{"formula": "orthorhombic Ti₄W₂NbMoSi₈", "sg": "Amm2", "xc": "PET-OMAD-S (machine-learned potential)", "K0 [GPa]": 171}
{"formula": "trigonal W₂CO", "sg": "P3m1", "case": "(11-20) slab, 4.4 Å slab", "xc": "DFT-r2SCAN", "workfunction [eV]": 3.46}
{"formula": "orthorhombic WNbO₄", "sg": "Cmmm", "case": "(010) slab, 3.5 Å slab", "xc": "optB88-vdW", "average DOS within approximately ±0.2 eV of the Fermi level [states/eV per atom]": 0.514}
{"formula": "Ga8P5N3", "sg": "I-4m2", "xc": "PET-MAD-S 1.6+D3(BJ) (machine-learned potential)", "longitudinal acoustic velocity (polycrystalline average) [km s⁻¹]": 6.380, "isotropic aggregate VS [km s⁻¹]": 3.624, "elastic Debye temperature θD [K]": 471.9}